With r²SCAN, we obtain for RuCd2H6 (Fm-3m) an electron effective mass of 1.00 m_e.

With r2SCAN+rVV10, we obtain for monoclinic KAuBrCl2 (C2/m) an electron effective mass of 0.60 m_e.

Calculations on monoclinic Tl3Ho2BiTe6 (C2/m) with r2SCAN+rVV10 yield an electron effective mass of 0.23 m_e.

Calculations on monoclinic Li4(O2)9 (P21/c) with r²SCAN yield an electron effective mass of 9.90 m_e.

With r2SCAN+rVV10, we obtain for rhombohedral SrAl2As2 (R-3m) an electron effective mass of 0.34 m_e.

Calculations on rock-salt barium monotelluride (Fm-3m) with r2SCAN+rVV10 yield an electron effective mass of 0.38 m_e.

With r²SCAN, we obtain for EuClF (P4/nmm) an electron effective mass of 0.66 m_e.

Calculations on trigonal Tl3CaCd2F9 (P-3m1) with r²SCAN yield an electron effective mass of 0.56 m_e.